DFT results

We ran BEEF-vdW on the MgY2Te4 (001) surface (space group #12) (13.1 Å film) (remark: doubtful: it includes the strain energy of another functional's geometry) and found that its γ_surf is 0.99 J m⁻².